Simulation summary

The (010) surface of Cd4ZnSeTe4 (Cm) (6.7 Å film) was studied in r²SCAN, where its E_vac − E_VBM equals 5.57 eV. ordered Hf0.75Ti0.25NiSi (No. 215) was studied in MACE-MPA-0 (machine-learned potential), where its Voigt–Reuss–Hill shear modulus equals 76.30 GPa, its Hill Young's modulus E_H equals 197.1 GPa, its Γ-point frequency of the computational cell's topmost phonon branch equals 331.6 cm⁻¹, its TiNiSi–HfNiSi mixing energy (F-43m endmembers as reference) equals 2.596 meV/atom, its ν (Hill average) equals 0.292 and its polycrystalline longitudinal elastic wave velocity v_l equals 5.605 km s⁻¹. A neutral Pt vacancy defect (Vac_{Pt}) (site 1 of 3) in Ag1 Pt5 (No. 123) (24-site supercell) was studied in HSE, where its density of states within about 0.4 eV of the Fermi energy equals 0.706 states/eV per atom. Within r²SCAN, Pt1 Rh1 Sc1 Zn1 (No. 216) is found to have a cell volume per atom of 15.3 A^3/atom. Within GGA-PBEsol, the (110) face of Pt4 Rh1 (No. 87) (4.4 Å thick film) is found to have a density of states within about 0.2 eV of the Fermi energy of 2.142 states/eV per atom. Within MACE-MPA-0 (machine-learned potential), BaBiBO4 (barium bismuth oxyborate) (No. 12) is found to have a bulk elastic modulus of 42 GPa. Within HSE06+BSE, the (001) face of Br2 Cd1 Cl2 Rb2 (No. 139) (8.4 Å thick film) is found to have a binding energy of the lowest Q = 0 exciton of 1.543 eV and a lowest bright exciton energy of 2.952 eV. Within GGA-PBEsol, the (010) face of Pd1 Si1 Ti1 (No. 62) (3.7 Å thick film) is found to have a calculated bandgap of 0.00 eV. The (100) face of AgInS2 (silver indium sulfide) (No. 31) (6.2 Å thick film) was studied in r2SCAN+D4, where its EA equals 4.32 eV. ordered Sn0.25Ge1.75Te (No. 8) was studied in SCAN+rVV10, where its formation energy per atom equals 0.04 eV atom⁻¹. Within mTASK, Pt1 S2 Se2 Sn1 (No. 12) is found to have a directionally averaged hole effective mass (harmonic mean) of 0.593 mₑ and a median ħω of optical transitions of 4.600 eV. Within LDA, VCo2Ga (Fm-3m) is found to have a density of states within about 0.2 eV of the Fermi energy of 0.753 states/eV per atom, a mean Fermi velocity ⟨v_F⟩ of 1.943 10⁵ m/s, a spin polarization near the Fermi level of 36.40 % and a highest spin moment of any atom of 0.839 Bohr magnetons. Within LDA, the (010) face of Cs1 Pd1 Rb1 Se2 (No. 44) (19.0 Å thick film) (remark: doubtful: it includes the strain energy of another functional's geometry) is found to have a surface energy of 0.43 J m-2. A neutral Bi-on-Hf antisite in Hf2Pt2InBi (I-42d) (24-atom cell, from the pure elements) was studied in r²SCAN, where its formation energy equals 2.80 eV. The (110) surface of Rb2NaRhF6 (Fm-3m) (6.0 Å film) was studied in r²SCAN, where its EA equals 2.87 eV. Within r²SCAN, Ag4 Ge1 Sb3 (No. 221) is found to have a cell volume per atom of 22.8 A^3/atom.